Computed values

| Formula | System | Functional | Remark | Back-bond strength as mean ICOHP before modification, In–P bonds that stay intact at surface In bonding to 2 added F [eV] | ICOHP_avg,after of retained In–P back bonds for surface In coordinated by 2 added F [eV] |
|---|---|---|---|---|---|
| initially bare InP(110), after adsorbing 16.3 F per nm² | 1.47 nm² cell | r2SCAN+rVV10 | a rebuilt layer, which a real surface needn't reach; from a provisional projection | -4.58 | -4.39 |